Calculated properties

compound & space group & theory & result \\
\hline
Ba3MnSb2O9 & C2/c & r²SCAN+U & occupation n_5p per Sb atom 1.1; DOS-weighted average of E − E_VBM over occupied Sb 5p states -5.53 eV; occupation n_2p per O atom 5.2; DOS-weighted average of E − E_VBM over occupied O 2p states -3.22 eV \\
Ta2La2SrN6 & I4/mmm, #139 & DFT (r2SCAN) & occupation n_2p per N atom 4.1; DOS-weighted average of E − E_VBM over occupied N 2p states -2.94 eV \\
α-VO4Te & - & r²SCAN+U & electron density-of-states effective mass 3.8 m0; Nc at room temperature 1.8e+20 cm⁻³; energy separation to the next conduction band of the same spin 0.00 eV; energy distance to the bottom of the conduction band of opposite spin 0.65 eV; effective mass of a hole (m*h) 2.7 m0; density-of-states mass md* for holes 2.0 m0 \\
PdCoGe2 & Pmc21, #26 & DFT (r2SCAN) & fractional change in magnetic moment per fractional change in volume 7.83; bulk modulus (K) 137 GPa \\
IrBi2LiO6 & P21/c, #14 & DFT (r2SCAN) & mean Li Bader volume 3.3 Å3; mean Bi Bader volume 17.4 Å3; mean Ir Bader volume 11.2 Å3; mean O Bader volume 12.9 Å3 \\
tin monosulfide (SnS) & Cmcm, #63 & r²SCAN+rVV10 & Sn-site Vzz -18.6 ×10²¹ V/m²; EFG asymmetry (Sn) 0.77; S-site Vzz -1.72 ×10²¹ V/m²; EFG asymmetry (S) 0.73; magnitude of the S quadrupole coupling constant 2.88 MHz; max. NQR freq. (S) 1.56 MHz \\
Cd(NO3)(OH)·H2O & Pbca, #61 & r²SCAN+rVV10 & a-axis hole effective mass 2.3 m0; mh* along b 18 m0; hole eff. mass (c direction) 18 m0 \\
barium tellurite (BaTeO3) & Pnma, #62 & DFT (r2SCAN) & Te–O nearest-neighbor distance 1.84 Å; Ba–O nearest-neighbor distance 2.65 Å \\